{"formula": "non-crystalline SiCN hydrogenated to 39 at.% H (cell formula Si36N22C28H54)", "case": "reaction Si-CH3 + H2S → Si-SH + CH4 of one molecule with one Si-CH3 bond, one representative site, d(Si–C) = 1.86 Å, attacked Si bound to 2 N + 2 C, leaving C to 3 H + 1 Si, ∠Si–C–X = 110°, 111°, 112°", "xc": "transition-state theory on r²SCAN+rVV10", "remark": "not checked against measurements; the glass is a bond-switching model; may be several orders of magnitude too high; no tunnelling or back reaction", "log10 of the reaction rate constant k in s⁻¹ at 25 °C, starting from the molecular precursor state beside the bond": -25.6, "decadic logarithm of the rate in s⁻¹, normalised per bond, with the dissolved molecules in equilibrium with 1 bar of gas at 25 °C": -30.6}
{"formula": "HfO2/SiO2 on Si0.75Ge0.25(001) strained to Si", "case": "O atom (bonded to 2 Si at 1.59 to 1.67 Å with an angle of 138°; 3.4 Å from the defect's centre; 0.8 Å into the amorphous SiO2 from the Si0.75Ge0.25/SiO2 interface at the channel's lower face) at a Si dangling bond (backed by two Ge and one Si) (charge -1; 0.3 Å into the Si0.75Ge0.25 from the Si0.75Ge0.25/SiO2 interface at the channel's lower face) in a stack", "xc": "r²SCAN ΔSCF on HSE06 geometries", "remark": "atoms' shifts narrowly missed their lab check; one small model of the interface; the alloy is an ordered stand-in", "O 1s core-level shift relative to the same atom in the defect-free structure [eV]": -0.48}
{"formula": "gaseous GeH2FCl", "case": "name: chlorofluorogermane", "xc": "r²SCAN-D4//ωB97X-D3(BJ)", "remark": "not checked against measurements", "adiabatic ionisation energy [eV]": 11.38, "EA_adiab [eV]": 0.75, "vertical detachment energy of the anion [eV]": 2.86}
{"formula": "clean Ru(0001) vs. SiOCH modelled as methylated a-SiO2 with 2.8 Si-CH3/nm² and 1.4 OH/nm²", "case": "initial uptake of dicarbonyl(cyclopentadienyl)(ethyl)ruthenium after the inhibitor (dimethylamino)trimethylsilane (100 Pa; a layer with a one-molecule gap in each cell wherever it stays, which leaves SiOCH with none), precursor partial pressure 10 Pa", "xc": "transition-state theory on rev-vdW-DF2//r²SCAN+rVV10 (no better than guessing on published processes)", "remark": "this method missed its lab check on sticking probabilities; first steps on ideal surfaces, not a film's selectivity; one patch of a glass that a learned potential made; the slab may have a lower form; this approach missed its lab check on selectivity; uptake on Ru(0001) may be too high", "log10[uptake rate on Ru(0001) / uptake rate on SiOCH] at 150 °C": 14.3, "log10[uptake rate on Ru(0001) / uptake rate on SiOCH] at 250 °C": 11.8, "log10[uptake rate on Ru(0001) / uptake rate on SiOCH] at 350 °C": 10.4}
{"formula": "wurtzite-type Al0.75Sc0.25N with lanthanum substituted on 8.33% of the cation sites", "case": "(0001) growth plane, 0% biaxial strain, one quasi-random Al32Sc12La4N48 simulation cell, free of domain walls", "xc": "r²SCAN+rVV10", "e33 (clamped-ion) [C/m²]": -0.56, "relaxed-ion minus clamped-ion piezoelectric constant e33 [C/m²]": 2.82, "elastic constant C33 without internal-strain relaxation [GPa]": 362}
{"formula": "a-SiO2 with a surface OH coverage of 4.1 per nm²", "case": "reaction [C2F3O2]* + HfCl4 → Cl* + [C2F3O2]HfCl3 at a full inhibitor layer of CF3COOH (bound by CF3COOH + OH* → C2O2F3* + H2O; 3.4 per nm²), cell footprint 1.45 nm²", "xc": "r²SCAN+rVV10", "remark": "not checked against measurements; an unconfirmed saddle; one patch of a glass that a learned potential made; the slab has a lower form", "apparent activation energy relative to the separated reactants [eV]": 0.58, "activation energy from the adsorbed state [eV]": 1.34}
{"formula": "gas-phase reaction ZrCl2(NH2)2 → ZrCl2(NH2) + NH2", "xc": "ωB97M-V//PBE0-D3(BJ)", "remark": "not checked against measurements", "ΔH_diss(298 K) of the bond [kJ mol⁻¹]": 413.5, "Gibbs free energy of reaction at 298 K and 1 bar [kJ mol⁻¹]": 368, "Gibbs free energy of reaction at 500 K and 1 bar [kJ mol⁻¹]": 337, "Gibbs free energy of reaction at 700 K and 1 bar [kJ mol⁻¹]": 308}
{"formula": "bare β-Si3N4 (0001) surface", "case": "Si atom (in C4H11NSi; bonded to 2 C and N, and to N of the surface) of reacted SiMe3(NMe2) (split into C4H11NSi (on N and Si), H (on N) and CH3 (on Si)), adsorbed at a surface density of 0.67 × 10¹⁴ per cm²", "xc": "r²SCAN ΔSCF on r²SCAN+rVV10 geometries", "remark": "not checked against measurements; the surface is metastable, as it has a lower form; other products may be lower", "Si 2p3/2 core-level shift relative to Si bonded to N and 3 C in gas-phase SiMe3(NMe2) [eV]": 1.93, "initial-state part of the Si 2p3/2 shift (relative to Si bonded to N and 3 C in gaseous SiMe3(NMe2)) [eV]": 3.34, "final-state (screening) part of the Si 2p3/2 shift (relative to Si bonded to N and 3 C in gaseous SiMe3(NMe2)) [eV]": -1.41}
{"formula": "Cu-for-W substitution at the (112)[1-10] symmetric tilt grain boundary in WSi2 with the C11b structure", "case": "solute concentration at the boundary of 1 atom/0.82 nm²", "xc": "RPBE", "remark": "not checked against measurements", "E_seg at the most stable segregation site, relative to a substitutional site in bulk WSi2 (negative if bound) [eV]": -0.37}
{"formula": "gallium nitride", "sg": "P6_3mc", "case": "ordered substitutional alloy with Al occupying 1/4 of the Ga sites, wurtzite, charge-neutral Ga3AlN4 supercell, space group P3m1, Al occupying entire (0001) planes, uniaxial tension along [0001], other stress components relaxed", "xc": "r²SCAN", "strain energy at 1% tensile strain [meV atom⁻¹]": 1.2, "strain energy at 2.5% tensile strain [meV atom⁻¹]": 7.8, "strain energy at 5% tensile strain [meV atom⁻¹]": 30.9, "strain energy at 7.5% tensile strain [meV atom⁻¹]": 68.1, "strain energy at 10% tensile strain [meV atom⁻¹]": 117.1, "strain energy at 12.5% tensile strain [meV atom⁻¹]": 174.6}
{"formula": "CH3CH adsorbed on Ru(10-11)", "xc": "RPBE//rev-vdW-DF2", "remark": "the same calculation in rev-vdW-DF2 missed its lab check; some starts fell apart, so it may be short-lived", "formation energy with CH4(g) and H2(g) as reference states [eV]": 1.46}
{"formula": "graphite(0001)", "case": "one impact of a neutral 56 eV Ar atom, incident along the normal, aimed at a point 0.1 Å from the middle of the widest gap between the top atoms, on a line that passes 1.32 Å from C at the top and 1.36 Å from C at the top, slab at 0 K", "xc": "r²SCAN molecular dynamics", "remark": "not checked against measurements; the total energy wasn't well conserved; one trajectory, not a mean", "outgoing kinetic energy of the scattered argon projectile [eV]": 7.64, "final-to-initial energy ratio of scattered Ar [%]": 13.6}
{"formula": "silicon", "case": "Au_Si center, charge +1, spin 1, about Cs symmetry, nucleus: Si with 4 Si at 2.35 to 2.36 Å, 5.94 Å from the atom with the most spin, mean of 2 alike", "xc": "r²SCAN on HSE06 geometries", "remark": "the ground state is unsure; the isotropic part lacks core polarization", "²⁹Si a_iso [MHz]": -10.9, "axial spin-dipolar term b of the ²⁹Si A-tensor (A∥ = a_iso + 2b) [MHz]": -2.39}
{"formula": "reaction Ru(acac)(CO)2* → Ru(acac)(CO)* + CO* on Ru/Si-terminated CsCl-type RuSi(110)", "case": "acac: acetylacetonate", "xc": "rev-vdW-DF2", "remark": "this method missed its lab check", "activation energy (E_a) relative to the adsorbed reactant state [eV]": 0.56}
{"formula": "free-standing monolayer 1H-MoS2 with one Nb_Mo substitutional defect and one adsorbed In atom", "xc": "r²SCAN+rVV10", "remark": "not checked against measurements", "activation energy for penetration of the sheet from the site where it lands [eV]": 8.08}
{"formula": "gas-phase dissociative ionization e⁻ + MeC≡CMe → CH3CCCH2 + H⁺ + 2 e⁻", "case": "parent molecule: 2-butyne", "xc": "B2GP-PLYP-D3(BJ)//ωB97X-D3(BJ)", "remark": "this method's mean absolute error is over its lab check's limit", "thermodynamic energy threshold E_thr at 0 K [eV]": 17.36}
{"formula": "gas-phase dissociation MoMeF3⁻ → MoMeF2⁻ + F", "xc": "ωB97M-V//ωB97X-D3(BJ)", "remark": "not checked against measurements", "fragmentation energy at 0 K [eV]": 5.38}
{"formula": "MoCp(CO)(NO) adsorbed on Mo(321)", "xc": "rev-vdW-DF2", "remark": "some starts fell apart, so it may be short-lived", "Bader net charge Q_ads [e]": -2.28, "work-function difference between the surface with and without the adsorbate, one adsorbate per 1.67 nm² [eV]": -0.25, "largest harmonic frequency of the adsorbed species [cm⁻¹]": 3159}
{"formula": "single adatom of Pt on a one-layer-thick WSe2 sheet", "case": "unreacted with the surface", "xc": "r²SCAN+rVV10", "remark": "this method missed its lab check", "adsorption energy relative to the isolated gas-phase atom (positive = exothermic) [eV]": 2.67}
{"formula": "CH3CH2C(O)CHCHCHCH* + O* → CH3CHC(O)CHCHCHCH* + OH* step on the (111) surface of Ir", "xc": "harmonic transition-state theory on rev-vdW-DF2", "remark": "this method missed its lab check on barriers; the barrier may be too low, as DFT didn't follow the whole path", "log10 of the forward rate constant in s⁻¹ at 200 °C, per site at unit coverages": 4.9, "log10 of the forward rate constant in s⁻¹ at 300 °C, per site at unit coverages": 6.2, "log10 of the forward rate constant in s⁻¹ at 400 °C, per site at unit coverages": 7.2, "log10 of the backward rate constant in site⁻¹ s⁻¹ at 300 °C and unit coverages": 5.4}
{"formula": "gas-phase dissociative electron attachment e⁻ + GaH(OiPr) → Ga(OiPr) + H⁻", "xc": "ωB97M-V//ωB97X-D3(BJ)", "remark": "not checked against measurements", "thermodynamic energy threshold E_thr at 0 K [eV]": 0.22}
{"formula": "hydrogen interstitial defect in amorphous In-Ga-Zn oxide of metal composition In:Ga:Zn = 3:2:1", "case": "q = -1, d(H–In) = 1.80 Å, d_min(H···O) = 2.49 Å", "xc": "r²SCAN", "remark": "a learned potential made the glass; this method's wavenumbers just missed their lab check", "harmonic ν_max of H [cm⁻¹]": 1488, "net charge on H by Bader partitioning [e]": -0.41}
{"formula": "the gas-phase dissociation SnCl4(py) → SnCl4 + pyridine", "case": "py: pyridine", "xc": "B2GP-PLYP-D3(BJ)//ωB97X-D3(BJ)", "remark": "not checked against measurements", "bond dissociation energy (BDE) at 0 K [eV]": 0.75}
{"formula": "formation of Ti(N(CH3)2)2Cl* and AlCl4* from Ti(N(CH3)2)2Cl2* and AlCl3* on the Al termination of γ-TiAl(110)", "xc": "harmonic transition-state theory on rev-vdW-DF2", "remark": "this method missed its lab check on barriers; further bonds break past the saddle", "log10 of the forward rate constant in s⁻¹ at 200 °C, per site at unit coverages": 2.3, "log10 of the forward rate constant in s⁻¹ at 300 °C, per site at unit coverages": 4.1, "log10 of the forward rate constant in s⁻¹ at 400 °C, per site at unit coverages": 5.3, "log10 of the backward rate constant in site⁻¹ s⁻¹ at 300 °C and unit coverages": 7.0}